Li3Tl2 (space group R-3m) was studied in r2SCAN, where its electronic DOS at the Fermi energy equals 0.22 per eV per atom.
Within r2SCAN+rVV10, the 189Os Mössbauer spectrum of tetragonal OsCs₂O₂Br₄ (space group #139) is found to have an Os IS (vs. 189Ir source) of -0.51 mm/s.
orthorhombic Fr₂Sb₃ (space group #69) was studied in r2SCAN+rVV10, where its formation enthalpy equals -0.5 eV atom⁻¹.
Within r2SCAN, the 193Ir Mössbauer spectrum of monoclinic Ir₂Fe (space group #12) is found to have a ⟨δ⟩ relative to Ir metal of 0.38 mm/s.
hexagonal InPdSm (space group #189) was studied in r2SCAN, where its per-atom electron population of the occupied Sm(5d) states equals 2.1, its mean energy of the filled samarium 5d states measured from the Fermi level equals -2.19 eV, its per-atom electron population of the occupied Pd(4d) states equals 9.3, its mean energy of the filled palladium 4d states measured from the Fermi level equals -3.26 eV, its per-atom electron population of the occupied In(5s) states equals 1.1 and its mean energy of the filled indium 5s states measured from the Fermi level equals -5.69 eV.
trigonal TlLiSiF₆ (space group #149) was studied in r2SCAN, where its Vzz at the Li nucleus equals 0.038 ×10²¹ V/m², its ηQ(Li) equals 0.00, its absolute value of the nuclear quadrupole coupling constant of lithium equals 0.037 MHz, its max. NQR freq. (Li) equals 0.019 MHz, its Vzz at the Tl nucleus equals -9.94 ×10²¹ V/m² and its ηQ(Tl) equals 0.00.
Within r2SCAN, MnCo3 (space group Immm) is found to have an absorptive part of the interband relative permittivity at 3 eV of 15 and an absorptive part of the interband relative permittivity at 5 eV of 6.7.
tetragonal Pt₄CaSb₂ (space group #136) was studied in r2SCAN, where its NN Pt–Sb separation equals 2.64 Å and its NN Ca–Sb separation equals 3.21 Å.
Within r2SCAN, tetragonal Rh₄NiMg₅ (space group #123) is found to have a formation enthalpy of -0.4 eV atom⁻¹.
Within r2SCAN, orthorhombic BaVO₅SeF (space group #61) is found to have a modulus of rigidity (G) of 24.0 GPa, a Young's modulus of 60.9 GPa, a Poisson's ratio (μ) of 0.27, a theoretical density of 4.36 g/cm3, a B of 43.3 GPa and an elastic anisotropy index Aᵁ of 0.25.
Within r2SCAN+rVV10, tetragonal Bi₂YbCaK₂ (space group #115) is found to have a bulk elastic modulus of 19 GPa.
Within r2SCAN, trigonal LuLi₃Sb₂ (space group #164) is found to have an occupied Sb 5p band centre relative to the VBM of -2.84 eV.
Within r2SCAN, orthorhombic In₂Ti₃Mg₃ (space group #38) is found to have an electronic DOS at the Fermi energy of 0.37 per eV per atom.
Within r2SCAN+rVV10 shifted to the HSE06 gap, cubic ScAgCs₂Br₆ (space group #225) is found to have an absorption threshold for vertical transitions at α = 10 μm⁻¹ of 4.37 eV, a linear absorption coefficient (direct transitions, 589 nm) of 0.00 per μm and an ideal solar cell efficiency for a 0.5 μm thick absorber with direct absorption only of 0.0 %.
monoclinic Ag₂CaGeF₈ (space group #10) was studied in r2SCAN, where its formation enthalpy equals -2.5 eV atom⁻¹.
Within r2SCAN, TiPd2Au2 (space group C2/m) is found to have a per-atom electron population of the occupied Ti(3d) states of 2.7, a mean energy of the filled titanium 3d states measured from the Fermi level of -2.17 eV, a per-atom electron population of the occupied Pd(4d) states of 9.3, a mean energy of the filled palladium 4d states measured from the Fermi level of -2.81 eV, a per-atom electron population of the occupied Au(5d) states of 9.6 and a mean energy of the filled gold 5d states measured from the Fermi level of -4.72 eV.
Within r2SCAN, tetragonal SnZn₃Au₄Sr₂ (space group #115) is found to have a width of the energy range where the principal components of Re ε differ in sign of 0.00 eV and an average imaginary part of the interband relative permittivity (800–2500 nm) of 47.
Within r2SCAN, tetragonal Ga₂Ni (space group #139) is found to have a wavelength of the dip in R(λ) of 480 nm and a reflectance at the dip of 47 %.
Within r2SCAN+U, orthorhombic CrScO₄ (space group #20) is found to have a depth of the opposite-spin VBM below the overall VBM of 2.11 eV and a spin splitting between the conduction band edges of 1.05 eV.
Within r2SCAN+rVV10, monoclinic ScCsGeSe₃ (space group #11) is found to have a per-atom electron population of the occupied Se(4p) states of 4.7 and an occupied Se 4p band centre relative to the VBM of -2.51 eV.
triclinic C₂₀H₁₇F₅N₂O₂ (space group #1) was studied in r2SCAN+rVV10, where its modulus of rigidity (G) equals 5.7 GPa, its Young's modulus equals 14.7 GPa, its Poisson's ratio (μ) equals 0.28, its theoretical density equals 1.60 g/cm3, its B equals 10.7 GPa and its elastic anisotropy index Aᵁ equals 1.7.
Within r2SCAN, tetragonal Zn₄PdCa₂Si₃ (space group #115) is found to have a mean atoms-in-molecules (AIM) charge on Ca of 1.40 e, a mean atoms-in-molecules (AIM) charge on Pd of -0.72 e, a mean atoms-in-molecules (AIM) charge on Zn of 0.01 e and a mean atoms-in-molecules (AIM) charge on Si of -0.70 e.
orthorhombic Nb₂Ti₂Y₄O₁₅ (space group #44) was studied in r2SCAN shifted to the HSE06 gap, where its n∞ equals 2.22, its high-frequency dielectric constant ε∞ equals 4.94, its refractive index n (λ = 589 nm) equals 2.29, its birefringence Δn at long wavelengths equals 0.060, its birefringence at 589 nm equals 0.073 and its constringence equals 25.
Within r2SCAN, cubic CoCrV₆ (space group #200) is found to have a V 3d partial density of states at the Fermi level per eV per V atom of 0.83, a Cr 3d partial density of states at the Fermi level per eV per Cr atom of 0.93 and a Co 3d partial density of states at the Fermi level per eV per Co atom of 0.59.